Calculated properties

baddeleyite-type hafnium oxide, strontium–tungsten defect pair (Sr_Hf–W_Hf), charge 0
functional: r2SCAN
remark: such values missed their lab check
initial-state O 1s core-level shift ΔE_B with respect to the perfect crystal for the atom at 1.3 Å from the defect centre: 0.63 eV
initial-state O 1s core-level shift ΔE_B with respect to the perfect crystal for the atom at 1.4 Å from the defect centre: 1.12 eV
initial-state O 1s core-level shift ΔE_B with respect to the perfect crystal for the atom at 2.4 Å from the defect centre: 1.23 eV
initial-state O 1s BE shift vs. pristine bulk (one atom at 2.7 Å from the defect center, lower-valued of 2 distinct environments there): -0.75 eV
initial-state O 1s core-level binding energy shift relative to the pristine crystal for an atom 2.7 Å from the defect center (higher value of 2 inequivalent site types at that distance): 0.12 eV
initial-state O 1s core-level shift ΔE_B with respect to the perfect crystal for the atom at 2.8 Å from the defect centre: -0.30 eV

Al on Si's site near the interface of SiO2 on the polar faces of Al0.25Ga0.75N, 1.3 Å into the amorphous SiO2 from interface 2, the N face, (000-1), of Al0.25Ga0.75N against SiO2, at a site bonded to 1 N + 3 O
functional: TASK
remark: one site in one model; one charge is only metastable; the same calculation in HSE06 missed its lab check
ε(0/-1) − E_VBM, Al0.25Ga0.75N: -0.09 eV

wurtzite GaN in P63mc, Fe on Ga's site next to interstitial N, charge +2, spin 2, about C1 symmetry, nucleus: Ga with 4 N at 1.93 to 1.96 Å, 3.2 Å from the atom with the most spin, mean of 2 alike
functional: DD-PBE0 on HSE06 geometries
remark: may be spin-contaminated; the isotropic part lacks core polarization
A_iso(⁶⁹Ga): 8.82 MHz
axial hyperfine coupling constant b of ⁶⁹Ga (with A∥ = a + 2b): 1.51 MHz

molybdenum mononitride (MoN) in Pnma, Be_i diffusion, axes b < c < a
functional: PBEsol on r²SCAN geometries
remark: not checked against measurements; the perfect host can distort, which makes this less sure
migration barrier within the (100) plane: 3.12 eV
upper bound on the barrier to 3D long-range migration, E_m: 3.83 eV
dissolution energy of Be at the rate-limiting saddle point (reference: bulk beryllium): 5.12 eV

amorphous In-Ga-Zn oxide (In:Ga:Zn = 1:4:1), O atom (bonded to 4 Ga at 1.89 to 2.12 Å), defect-free, quenched sample 8
functional: r2SCAN
remark: such values missed their lab check; a learned potential made the glass
C_Q(¹⁷O): 1.87 MHz
quadrupolar asymmetry parameter η_Q: 0.83

EtSH adsorbed on Si(111), with one F on each top Si atom, coverage 0.87 per nm², intact
functional: HSE06-D3//r²SCAN+rVV10
remark: not checked against measurements; an idealized termination
E_ad (negative values indicate attraction to the surface): -0.31 eV

InAlP2 (space group P-4m2) with 12.5% of the Al atoms replaced by Zn (1.4×10²¹ cm⁻³), ordered alloy, periodic array of neutral dopants, at the undoped r2SCAN lattice, no spin-orbit coupling
functional: TASK on r²SCAN geometries
remark: the same calculation in HSE06 missed its lab check; the band edge that is followed isn't the host's outermost in this method
theoretical ΔE_g (undoped host, same hole density, jellium background): 0.064 eV

α-Al2O3 in R-3c, Os on Al's site, charge +1, spin 1, about C1 symmetry, nucleus: Os with 6 O at 1.94 to 2.02 Å, part of the defect and with the most spin
functional: PBEsol on HSE06 geometries
remark: transition-metal guests' couplings missed their lab check; not fully relaxed; the orbital term is left out, and may be large; the isotropic part lacks core polarization
¹⁸⁹Os hyperfine anisotropy (A_∥ − A_iso)/2: 43.4 MHz

ferroelectric o-phase (Pca21) ZrO2 (001) layer between two grounded Ti-terminated TiN (111) contacts, 8 cation planes thick, rock-salt TiN strained to fit the film, abrupt single-domain model, polarization counted from cubic fluorite, polarized from bottom to top, with one O moved from the film's outermost layer into the electrode at the bottom interface, one per 80 Å², neutral cell
functional: PBEsol on r²SCAN+rVV10 geometries
remark: the same calculation in r2SCAN+rVV10 missed its lab check; an electrode reconstructed; the defect may be spread over several sites
E(O moved into electrode) − E(O on its original site): 0.49 eV

subsurface P interstitial at the Si-terminated PtSi(011) surface, axes b < a < c, 1.3 P atoms/nm², most stable site up to 2.37 Å deep
functional: r²SCAN+rVV10 on rescaled rev-vdW-DF2 geometries
remark: the same calculation in rev-vdW-DF2 missed its lab check on pure metals; metastable, as a structure with a displaced host atom lies over 1 eV lower
ΔE_abs for PH3(g) → P(abs) + 3/2 H2(g) (negative if exothermic): 2.50 eV
ΔE vs. P(ads): 2.76 eV

beta-silicon nitride, iron replacing silicon, in its lowest form at each charge
functional: r2SCAN
remark: the spin is unsure; a doubtful electronic state; not checked against measurements
acceptor ionization energy (0/-1): 0.58 eV
pressure coefficient of the energy separation from the VBM up to the (0/-1) level: 17 meV/GPa
pressure coefficient of E_C − ε(0/-1): -2 meV/GPa

amorphous In-Ga-Zn-O (In:Ga:Zn = 2:3:1), O atom (bonded to 2 In and 1 Ga; to 3 In without the defect; 2.18 Å from the defect) at an O vacancy (charge +2; the missing O was bonded to 1 In, 1 Ga and 1 Zn; nearest metals Zn at 1.7 Å, Ga at 1.9 Å, In at 2.3 Å, Ga at 3.5 Å and Ga at 3.8 Å)
functional: r2SCAN
remark: not checked against measurements; a learned potential made the glass; without the cell's charged background, about 0.2 eV higher per unit of positive charge; with the core hole its sign may differ
ΔE_B(O 1s, initial state) with respect to the pristine-film O average: -0.07 eV
initial-state O 1s core-level shift (CLS) from the same atom's binding energy in the pristine structure: 0.65 eV

gallium zinc oxide (amorphous, 1 Ga per 5 Zn), O atom (bonded to 1 Ga and 3 Zn; 3.25 Å from the defect) at interstitial H (charge +1; as a hydroxyl; nearest metals Ga at 2.4 Å, Zn at 2.4 Å, Zn at 2.5 Å, Ga at 2.6 Å and Zn at 2.7 Å)
functional: HSE06 on r²SCAN geometries
remark: such values missed their lab check; a learned potential made the glass
C_Q(¹⁷O): -3.03 MHz

the reaction SiH2Cl2* → SiH2Cl* + Cl* on Ru/Si-terminated CsCl-type RuSi(110) precovered with 2.1 tmm per nm², 0.97 nm² cell, tmm: trimethylenemethane
functional: rev-vdW-DF2
remark: this method missed its lab check on clean surfaces' barriers; the surface itself rearranges; the layer rearranges into a higher form than its reference, and a lower one may exist; an adsorbed state may be short-lived; it may split as it lands; the barrier may be far too high, as the path may not begin at the reactant's lowest pose
activation energy (E_a) relative to the adsorbed reactant state: 0.51 eV

freestanding (001)-oriented monoclinic HfO2 (P21/c) thin film with a thickness of 6 cation layers, 2×1 cell, bare, doped with 1 Y for Hf and 1 interstitial H per 53 Å² cell, dopants in the outermost cation layer
functional: one-shot HSE06 on r²SCAN+rVV10 orbitals and geometries
remark: the same calculation in r2SCAN+rVV10 missed its lab check
energy change on moving Y from the middle of the film to this layer (negative if favorable): -2.034 eV per Y

Co/wurtzite ZnO(10-10) (single adatom, bare surface)
functional: rev-vdW-DF2
remark: the same calculation in r2SCAN+rVV10 missed its lab check on metal adatoms; functionals disagree on its spin
adatom adsorption energy, E_ads = E(slab+atom) − E(slab) − E(atom): -2.584 eV